Computed values

4H-SiC (space group P63mc), As on Si's site next to N on C's site, 4H polytype, charge +1, spin 1/2, on the hexagonal site of C and the quasi-cubic site of Si, about Cs symmetry | DD-PBE0 on HSE06 geometries | total spin-up minus spin-down population of the As atoms: 0.37 electrons | total spin-up minus spin-down population of the C atoms: 0.24 electrons | total spin-up minus spin-down population of the N atoms: 0.24 electrons | total spin-up minus spin-down population of the Si atoms: 0.15 electrons
ZB gallium(III) arsenide, point defect v(Ga), charge q = -1, electron spin 1, symmetry ≈ C_3v | DD-PBE0 on HSE06 geometries (remark: probably depends on the cell's size) | total spin-up minus spin-down population of the As atoms: 1.69 electrons | total spin-up minus spin-down population of the Ga atoms: 0.30 electrons
α-quartz silicon dioxide, As(Si)-As(Si) associate, q = +1, S = 1/2, approximately C1 symmetry | r²SCAN on HSE06 geometries (remark: this charge is never the stable one) | total spin-up minus spin-down population of the As atoms: 0.37 electrons | total spin-up minus spin-down population of the O atoms: 0.61 electrons | total spin-up minus spin-down population of the Si atoms: 0.01 electrons
diamond cubic Si (space group Fd-3m), As on Si's site next to interstitial N, charge +1, spin 1/2, about C1 symmetry | r²SCAN on HSE06 geometries (remark: this charge is never the stable one) | total spin-up minus spin-down population of the As atoms: 0.01 electrons | total spin-up minus spin-down population of the N atoms: 0.02 electrons | total spin-up minus spin-down population of the Si atoms: 0.97 electrons
m-hafnium dioxide, point defect As(O), q = 0, S = 1/2, 3-fold coordinated O site with a mean Hf–O distance of 2.08 Å, approximate C1 symmetry | DD-PBE0 on HSE06 geometries (remark: this charge is never the stable one) | total spin-up minus spin-down population of the As atoms: 0.57 electrons | total spin-up minus spin-down population of the Hf atoms: 0.11 electrons | total spin-up minus spin-down population of the O atoms: 0.32 electrons